| Formula | Space group | Case | Method | Remark | Result |
|---|---|---|---|---|---|
| PtSbSe | Pmn2$_{1}$, No. 31 | - | DFT-HSE06 | - | density of states within about 0.2 eV of the Fermi level 0.433 states/eV per atom |
| Ru$_{5}$Ti$_{4}$Ge | P4/mmm, No. 123 | (110) slab, 8.6 Å thick | DFT-PBEsol | doubtful | density of states within about 0.2 eV of the Fermi level 0.593 states/eV per atom |
| AgZnGa | P3m1 | (11-20) surface, 4.4 Å film | DFT (LDA) | - | density of states within about 0.2 eV of the Fermi level 0.352 states/eV per atom |
| Ag$_{7}$Pd$_{2}$ | P$\bar{3}$1m, No. 162 | - | DFT (LDA) | doubtful | density of states within about 0.2 eV of the Fermi level 0.346 states/eV per atom |
| TiTe$_{4}$ | - | (110)-oriented slab, thickness of about 14 Å, with substitution of the outermost Te by Se | DFT-r2SCAN | - | density of states within about 0.2 eV of the Fermi level 0.296 states/eV per atom |
| Al$_{2}$InZn$_{2}$ | I4/mmm, No. 139 | (100) slab, 7.9 Å thick | DFT-HSE06 | doubtful | density of states within about 0.2 eV of the Fermi level 0.271 states/eV per atom |
| Cd4HgO5 | C2/m | - | optPBE-vdW | - | density of states within about 0.2 eV of the Fermi level 0.297 states/eV per atom |
| CoNi4 | I4/m | (110) surface, 3.9 Å film | DFT-PBEsol | - | density of states within about 0.2 eV of the Fermi level 1.849 states/eV per atom; spin polarisation near the Fermi level -79.24 %; largest spin moment on one atom 1.802 μB |
| ordered Hf$_{0.5}$Zr$_{0.5}$Ga | I4$_{1}$md, No. 109 | (110) slab, 4.1 Å thick | DFT (LDA) | - | density of states within about 0.2 eV of the Fermi level 1.127 states/eV per atom |
| NiAuSb | F$\bar{4}$3m, No. 216 | (110) slab, 8.5 Å thick | DFT-HSE06 | - | density of states within about 0.2 eV of the Fermi level 0.387 states/eV per atom |
| TiCoSi4 | R-3m | (11-20) surface, 3.6 Å film | DFT (LDA) | - | density of states within about 0.2 eV of the Fermi level 0.542 states/eV per atom |
| PdSr$_{3}$Ba$_{2}$ | Immm, No. 71 | (010) slab, 11.9 Å thick | DFT-PBEsol | - | density of states within about 0.2 eV of the Fermi level 1.010 states/eV per atom |
| In3Se | R-3m | (10-10) surface, 6.8 Å film | DFT-PBEsol | - | density of states within about 0.2 eV of the Fermi level 0.402 states/eV per atom |
| Mn$_{3}$Sb | - | (111)-oriented slab, roughly 9 angstroms thick | DFT-PBEsol | - | density of states within about 0.2 eV of the Fermi level 1.044 states/eV per atom; spin polarisation near the Fermi level -14.01 %; largest spin moment on one atom 2.495 μB |
| Ni$_{7}$Pd$_{3}$ | C2/m, No. 12 | - | DFT-PBEsol | - | density of states within about 0.2 eV of the Fermi level 1.640 states/eV per atom; spin polarisation near the Fermi level -79.05 %; largest spin moment on one atom 0.749 μB |
| ScPtCu | I4mm | (100) surface, 5.0 Å film | DFT-PBEsol | doubtful | density of states within about 0.2 eV of the Fermi level 0.798 states/eV per atom |
| MgRuGa | I4mm | (110) surface, 9.0 Å film | HSEsol+SOC | - | density of states within about 0.2 eV of the Fermi level 0.385 states/eV per atom |
| InZrSb$_{2}$ | Amm2, No. 38 | - | r2SCAN+SOC | - | density of states within about 0.2 eV of the Fermi level 0.299 states/eV per atom; mean Fermi velocity 7.155 10⁵ m/s |
| Mo$_{3}$TaTi | Fmm2, No. 42 | (100) slab, 9.5 Å thick | BEEF-vdW | - | density of states within about 0.2 eV of the Fermi level 1.176 states/eV per atom |
| SrPtGa3 | I4mm | (100) surface, 6.5 Å film | DFT-PBEsol | doubtful | density of states within about 0.2 eV of the Fermi level 0.468 states/eV per atom |
| WV$_{2}$Si$_{2}$ | - | (100)-oriented slab, approximately 10 Å thick, indexed in the ordered unit cell, with Mo on the outermost V sites | DFT-PBEsol | - | density of states within about 0.2 eV of the Fermi level 0.682 states/eV per atom |
| Al$_{2}$AgAu$_{2}$Mg | P$\bar{3}$m1, No. 164 | (10$\bar{1}$0) slab, 11.6 Å thick | BLYP | - | density of states within about 0.2 eV of the Fermi level 0.300 states/eV per atom |
| Ti13Ni2 | P-1 | (010) surface, 12.8 Å film | DFT-HSE06 | - | density of states within about 0.2 eV of the Fermi level 0.585 states/eV per atom |
| CuPt$_{2}$Co$_{2}$ | Imm2, No. 44 | (010) slab, 3.6 Å thick | DFT-r2SCAN | - | density of states within about 0.2 eV of the Fermi level 0.647 states/eV per atom; spin polarisation near the Fermi level -49.51 %; largest spin moment on one atom 2.217 μB |
| Sc$_{3}$GeTe$_{2}$ | C2/c, No. 15 | (010) slab, 18.1 Å thick | DFT-PBEsol | - | density of states within about 0.2 eV of the Fermi level 0.467 states/eV per atom |
| CuW$_{4}$Ta$_{5}$ | P4/mmm, No. 123 | (110) slab, 6.8 Å thick | DFT-r2SCAN | - | density of states within about 0.2 eV of the Fermi level 0.927 states/eV per atom |
| GaZnNi$_{4}$Hf$_{2}$ | P$\bar{3}$m1, No. 164 | - | vdW-DF3-opt2 | - | density of states within about 0.2 eV of the Fermi level 0.638 states/eV per atom |
| CoFeSi | P$\bar{6}$2m, No. 189 | (10$\bar{1}$0) slab, 10.1 Å thick | DFT-PBEsol | - | density of states within about 0.2 eV of the Fermi level 1.157 states/eV per atom; spin polarisation near the Fermi level -68.25 %; largest spin moment on one atom 2.374 μB |
| ordered InAs$_{0.4}$Sb$_{0.6}$ | C2/m, No. 12 | - | DFT-HSE06 | - | density of states within about 0.2 eV of the Fermi level 0.455 states/eV per atom |
| Zn$_{3}$TiSc$_{2}$ | P4/mmm, No. 123 | (110) slab, 9.1 Å thick | vdW-DF-cx | - | density of states within about 0.2 eV of the Fermi level 1.292 states/eV per atom |
| In$_{3}$Pt$_{2}$Y$_{2}$ | C2/m, No. 12 | (110) slab, 11.9 Å thick | DFT-HSE06 | - | density of states within about 0.2 eV of the Fermi level 0.525 states/eV per atom |
| CuYbAs$_{2}$ | P4/nmm, No. 129 | (100) slab, 9.7 Å thick | HSEsol | - | density of states within about 0.2 eV of the Fermi level 0.532 states/eV per atom |